DFT results

Ta₂Se₃ (C2/m, monoclinic) by DFT-r2SCAN -> net spin moment (with spin-orbit coupling) 0.08 μB per formula unit
Gd₂Te₄O₁₁ (C2/c, monoclinic) by DFT-HSE06 -> theoretical band gap 4.7 eV
C₁₂H₈ClNO₅S (P1̄, triclinic) by r2SCAN+rVV10 shifted to the HSE06 gap -> onset of direct absorption at 1 per μm 3.31 eV, theoretical onset above band gap 0.08 eV, onset of direct absorption at 10 per μm 4.37 eV, direct absorption at 589 nm 0.00 per μm, efficiency of an ideal solar cell 0.5 μm thick by direct absorption 1.7 %
ZnV₂O₆ (P3̄1m, trigonal) by DFT-r2SCAN -> bulk over shear modulus 2.30, longitudinal sound speed 7.31 km/s, transverse sound speed 3.84 km/s, mean sound speed 4.29 km/s, Debye temperature 593 K, minimum lattice thermal conductivity 1.8 W/(m K)
DyAgSi (P6̄2m, hexagonal) by DFT-r2SCAN -> field gradient Vzz (Ag) -1.72 ×10²¹ V/m², field gradient's asymmetry (Ag) 0.04
LiMgRhF₆ (P4₂nm, tetragonal) by DFT-HSE06 -> theoretical band gap 4.5 eV
CrVO₄ (P2/c, monoclinic) by r2SCAN+U shifted to the HSE06 gap -> refractive index at 589 nm (along b) 2.97, refractive index at 589 nm (at 40° from c) 3.14, refractive index at 589 nm (at 40° from a) 3.40
LaMgPd₂In₄ (Amm2, orthorhombic) by DFT-r2SCAN -> colour CIELAB (L*) 80, colour CIELAB (a*) 1, colour CIELAB (b*) 1, colour CIELAB (C*) 1
Na₂TeCl₆ (R3̄, rhombohedral) by r2SCAN+rVV10 -> electron mass (in the ab plane) 5.3 m_e, electron mass (along c) 3.3 m_e
LaNiAgGa₂ (P4/nmm, tetragonal) by DFT-r2SCAN -> width of hyperbolic range 0.00 eV, mean interband ε2 from 800 to 2500 nm 39
Fe4Ni15Ir (P4/mmm) by DFT-r2SCAN -> states at the Fermi level per eV per atom of its element (Fe 3d) 0.33, states at the Fermi level per eV per atom of its element (Ni 3d) 0.74, states at the Fermi level per eV per atom of its element (Ir 5d) 1.19
VP₂ (I4/mcm, tetragonal) by r2SCAN with spin–orbit coupling -> orbital moments (spins along c, V) -0.011 μB, orbital moments (spins along a, V) -0.011 μB
ScPdAl (P6̄2m, hexagonal) by DFT-r2SCAN -> states at the Fermi level per eV per atom of its element (Sc 3d) 0.97, states at the Fermi level per eV per atom of its element (Pd 4d) 0.16, states at the Fermi level per eV per atom of its element (Al 3p) 0.70
LuCr2Si2 (I4/mmm) by DFT-r2SCAN -> mean Bader basin volume (Lu) 14.7 Å³, mean Bader basin volume (Cr) 13.0 Å³, mean Bader basin volume (Si) 20.3 Å³
Ba₂GeSbAs (P2₁/m, monoclinic) by r2SCAN+rVV10 -> elastic constant (C11) 25.0 GPa, elastic constant (C12) 21.3 GPa, elastic constant (C13) 17.3 GPa, elastic constant (C22) 47.4 GPa, elastic constant (C23) 32.8 GPa, elastic constant (C33) 52.6 GPa
Pd3AuBi (P21/m) by DFT-r2SCAN -> absorption of a small sphere in water (400 to 700 nm) 18 μm²/μm³, absorption of a small sphere in water (700 to 1350 nm) 4.5 μm²/μm³
Mg₄Au₅Bi (P4/mmm, tetragonal) by DFT-r2SCAN -> permittivity at 633 nm (ε1) -23, permittivity at 633 nm (ε2) 18
Sc₂Ru₅InB₂ (P4/mbm, tetragonal) by DFT-r2SCAN (remark: elastically unstable) -> density 8.80 g/cm³
CsTeSe₃ (P2₁/c, monoclinic) by r2SCAN+rVV10 -> electrons per atom (filled shells, Se 4p) 4.4, band centre from the valence band top (filled shells, Se 4p) -3.05 eV
RbCuScS₃ (Cmcm, orthorhombic) by DFT-r2SCAN -> mean Bader basin volume (Rb) 26.9 Å³, mean Bader basin volume (Cu) 12.5 Å³, mean Bader basin volume (Sc) 10.1 Å³, mean Bader basin volume (S) 29.4 Å³
Ba₂Mn₂TiSi₂O₉(PO₄) (P1̄, triclinic) by r2SCAN+U -> mean electron effective mass 4.10 electron masses
Np₂Ni₂In (P4/mbm, tetragonal) by DFT-r2SCAN -> nearest neighbours (Ni–Ni) 2.57 Å, nearest neighbours (Np–Ni) 2.81 Å, nearest neighbours (Ni–In) 2.93 Å
Zr₂GaSb₃ (P4̄m2, tetragonal) by DFT-r2SCAN -> permittivity at 633 nm (ε1) 12, permittivity at 633 nm (ε2) 15
EuMoF6 (R-3) by DFT-HSE06 -> theoretical band gap 0.5 eV
KPb2InBr6 (R3) by r2SCAN+rVV10 -> mean Bader charge (K) 0.86 e, mean Bader charge (Pb) 1.21 e, mean Bader charge (In) 0.75 e, mean Bader charge (Br) -0.67 e
CsCr₃O₈ (Pnma, orthorhombic) by r2SCAN+U -> electron mass (along b) 2.3 m_e
CaPd₂GaSi (P4/nmm, tetragonal) by DFT-r2SCAN -> bulk modulus 106 GPa
CrFe₃Ir₁₂ (P4/mmm, tetragonal) by DFT-r2SCAN -> shear modulus 174 GPa, Young's modulus 439 GPa, Poisson ratio 0.26, density 19 g/cm³, hydrostatic bulk modulus 306 GPa, universal anisotropy index 0.51
La5IrSe4 (I4/mmm) by r2SCAN+rVV10 -> reflectance (450 nm) 25 %, reflectance (550 nm) 26 %, reflectance (633 nm) 21 %, reflectance (650 nm) 20 %
BiCuPtSe₃ (P2₁2₁2₁, orthorhombic) by DFT-r2SCAN -> quadrupole coupling size (Cu) 14.1 MHz, highest NQR line (Cu) 7.06 MHz
Cd3ZnO4 (Pmn21) by GW (G0W0@HSE06) -> quasiparticle weight at valence top 0.76, quasiparticle weight at conduction bottom 0.83
YPdGa₂Al (I4̄m2, tetragonal) by DFT-r2SCAN -> mean Bader charge (Y) 1.68 e, mean Bader charge (Pd) -1.11 e, mean Bader charge (Ga) -1.02 e, mean Bader charge (Al) 1.48 e